- CrMo<sub>2</sub>Zr<sub>2</sub>C<sub>5</sub> [R3m], uniaxially strained by +1% along [0001]: r2SCAN density of states within about 0.2 eV of the Fermi energy 0.245 states/eV per atom, spin polarization near E<sub>F</sub> 6.35 %, highest spin moment of any atom 2.243 Bohr magnetons, strain-induced change in total energy 1.336 meV per atom, σ (uniaxial, tension positive) 3.796 GPa
- 1T-ZrTe2 [P-3m1], +1% uniaxial strain along [11-20]: r2SCAN density of states within about 0.2 eV of the Fermi energy 0.219 states/eV per atom, ⟨v<sub>F</sub>⟩ 3.793 10⁵ m/s
- Zn<sub>4</sub>PbS<sub>3</sub>Te<sub>2</sub> [I4/mmm]: r2SCAN density of states within about 0.2 eV of the Fermi energy 0.200 states/eV per atom
- Au<sub>2</sub>Ge [Fm-3m]: WC density of states within about 0.2 eV of the Fermi energy 0.406 states/eV per atom, ⟨v<sub>F</sub>⟩ 9.909 10⁵ m/s